First-principles data

We ran r²SCAN on a substrate-free layer, 1.13 nm thick, parallel to the (110) plane of CoSi2 (Fm-3m, cubic) (6 atomic planes, ordered array of 5 O adatoms per nm² on the upper surface, at 300 K, current flow in the [1-10] direction, resolved by projecting onto atom-centered spheres) and found that its share of the ballistic conductance (layer 6 from the top, Co/Si) is 17.2 %.
When a substrate-free layer, 0.72 nm thick, parallel to the (010) plane of PtSi (Pnma, orthorhombic) (4 ML, T = 300 K, I ∥ [100], atomic-sphere projection) is calculated with r²SCAN, the share of the ballistic conductance (layer 1 from the top, Pt/Si) is 29.3 % and the share of the ballistic conductance (layer 2 from the top, Pt/Si) is 20.7 %.
When a freestanding [100]-oriented nanowire, 1.47 nm in diameter, of RuAl (Pm-3m, cubic) (38-atom Al19Ru19 repeat unit, axial transport at 300 K, atomic-sphere projection) is calculated with r²SCAN (remark: magnetic here, unlike the bulk, perhaps spuriously; functionals differ widely on its moments; the k-mesh may miscount a channel), the share of the ballistic conductance (on the undercoordinated atoms) is 56.0 %.
We ran r²SCAN on a substrate-free layer, 1.84 nm thick, parallel to the (110) plane of CuAl2 (I4/mcm, tetragonal) (ordered hydrogen adsorption at 4.9 atoms/nm² on the upper face of a slab of 17 atomic planes, each side ending in Al initially 1.35 Å from the Al plane beneath, conduction along [001] at 300 K, decomposed by atomic-sphere weights) and found that its share of the ballistic conductance (layer 6 from the top, Al) is 2.6 %, its share of the ballistic conductance (layer 7 from the top, Cu) is 13.4 %, its share of the ballistic conductance (layer 8 from the top, Al) is 2.5 %, its share of the ballistic conductance (layer 9 from the top, Al) is 5.3 %, its share of the ballistic conductance (layer 10 from the top, Al) is 2.7 % and its share of the ballistic conductance (layer 11 from the top, Cu) is 13.7 %.
When a substrate-free layer, 1.09 nm thick, parallel to the (110) plane of Ir (Fm-3m, cubic) (8 atomic planes, ordered array of 9.5 N adatoms per nm² on the upper surface, at 300 K, current flow in the [1-10] direction, resolved by projecting onto atom-centered spheres) is calculated with r²SCAN (remark: the adsorbed layer is unstable against desorbing as molecules), the share of the ballistic conductance (layer 6 from the top) is 11.0 %, the share of the ballistic conductance (layer 7 from the top) is 13.4 % and the share of the ballistic conductance (layer 8 from the top) is 15.9 %.
We ran r²SCAN on a substrate-free layer, 3.98 nm thick, parallel to the (0001) plane of MoP (P-6m2, hexagonal) (25-atomic-layer slab, Mo termination on both surfaces, 300 K, current ∥ [11-20], atomic-sphere projection) and found that its share of the ballistic conductance (layer 7 from the top, Mo) is 6.5 %, its share of the ballistic conductance (layer 8 from the top, P) is 0.4 %, its share of the ballistic conductance (layer 9 from the top, Mo) is 6.5 %, its share of the ballistic conductance (layer 10 from the top, P) is 0.4 %, its share of the ballistic conductance (layer 11 from the top, Mo) is 6.5 % and its share of the ballistic conductance (layer 12 from the top, P) is 0.3 %.
When a substrate-free layer, 0.67 nm thick, parallel to the (110) plane of Rh (Fm-3m, cubic) (5 atomic planes, ordered array of 9.8 N adatoms per nm² on the upper surface, at 300 K, current flow in the [1-10] direction, resolved by projecting onto atom-centered spheres) is calculated with r²SCAN (remark: magnetic here, unlike the bulk, perhaps spuriously; functionals differ widely on its moments), the share of the ballistic conductance (on the adsorbed N) is 1.8 %, the share of the ballistic conductance (layer 1 from the top) is 15.1 %, the share of the ballistic conductance (layer 2 from the top) is 15.8 %, the share of the ballistic conductance (layer 3 from the top) is 23.3 %, the share of the ballistic conductance (layer 4 from the top) is 22.1 % and the share of the ballistic conductance (layer 5 from the top) is 22.0 %.
When a substrate-free layer, 5.06 nm thick, parallel to the (110) plane of Cu (Fm-3m, cubic) (40 ML, T = 300 K, I ∥ [1-10], atomic-sphere projection) is calculated with r²SCAN, the share of the ballistic conductance (layer 7 from the top) is 2.5 %, the share of the ballistic conductance (layer 8 from the top) is 2.5 %, the share of the ballistic conductance (layer 9 from the top) is 2.5 %, the share of the ballistic conductance (layer 10 from the top) is 2.5 %, the share of the ballistic conductance (layer 11 from the top) is 2.5 % and the share of the ballistic conductance (layer 12 from the top) is 2.5 %.
When a substrate-free layer, 1.77 nm thick, parallel to the (001) plane of NbAs (I41md, tetragonal) (12-atomic-layer film with inequivalent surfaces, ordered F overlayer (8.3 atoms nm⁻²) on the Nb-terminated top side, at 300 K, current parallel to the less conductive in-plane <100> axis, atomic-sphere projection) is calculated with r²SCAN, the share of the ballistic conductance (layer 6 from the top, As) is 1.5 %, the share of the ballistic conductance (layer 7 from the top, Nb) is 9.4 %, the share of the ballistic conductance (layer 8 from the top, As) is 1.7 %, the share of the ballistic conductance (layer 9 from the top, Nb) is 10.4 %, the share of the ballistic conductance (layer 10 from the top, As) is 2.6 % and the share of the ballistic conductance (layer 11 from the top, Nb) is 16.2 %.
We ran r²SCAN on a freestanding [001]-oriented nanowire, 1.02 nm in diameter, of MoSi2 (I4/mmm, tetragonal) (48-atom Mo16Si32 repeat unit, axial transport at 300 K, atomic-sphere projection) (remark: the k-mesh may miscount a channel) and found that its share of the ballistic conductance (on the undercoordinated atoms) is 91.0 %.
When a substrate-free layer, 1.1 nm thick, parallel to the (100) plane of CoSi (P213, cubic) (projected on atom-centered spheres, at 300 K, transport along the better-conducting in-plane <100> axis, 20 atomic layers thick, two Co/Si surfaces each cut 0.87 Å above the adjacent Co/Si layer) is calculated with r²SCAN (remark: magnetic here, unlike the bulk, perhaps spuriously; functionals differ widely on its moments), the share of the ballistic conductance (layer 13 from the top, Co) is 8.3 %, the share of the ballistic conductance (layer 14 from the top, Si) is 0.6 %, the share of the ballistic conductance (layer 15 from the top, Si) is 0.6 %, the share of the ballistic conductance (layer 16 from the top, Co) is 8.0 %, the share of the ballistic conductance (layer 17 from the top, Co) is 15.4 % and the share of the ballistic conductance (layer 18 from the top, Si) is 1.8 %.
When a substrate-free layer, 1.28 nm thick, parallel to the (100) plane of NiSi (Pnma, orthorhombic) (atomic layers: 20, termination: Si on Ni (both surfaces), as-cut outer layer spacing: 0.87 Å, temperature: 300 K, current direction: [010], projection: atomic spheres) is calculated with r²SCAN, the share of the ballistic conductance (layer 7 from the top, Ni) is 7.3 %, the share of the ballistic conductance (layer 8 from the top, Si) is 1.5 %, the share of the ballistic conductance (layer 9 from the top, Si) is 1.4 % and the share of the ballistic conductance (layer 10 from the top, Ni) is 5.9 %.